First-principles data

1. BaLaFe3O7 (No. 35): r²SCAN+U, by a search for non-collinear orders net moment μ_net with unconstrained spin directions 0.00 μB per formula unit
2. Mg(BF4)Br (No. 15): the RPA on the volume (on PBEsol's orbitals) V_RPA 15.25 Å^3/atom